DFT results

## fluorinated rutile GeO2 (110) facet (initially 5.6 bridging and 5.6 terminal F/nm²) at a surface uptake of 3.7 HF/nm², lateral cell area of 1.07 nm²
r2SCAN+rVV10 results
remark: a rebuilt layer, which a real surface needn't reach; sensitive to the slab's thickness
no. of broken back bonds (whole cell): 10

## β-Si3N4(0001) with 6.0 OH and 6.0 NH per nm², after adsorbing 5.3 HCl per nm², 1.50 nm² cell
r2SCAN+rVV10 results
remark: a rebuilt layer, which a real surface needn't reach; the starting surface has a lower form
no. of broken back bonds (whole cell): 4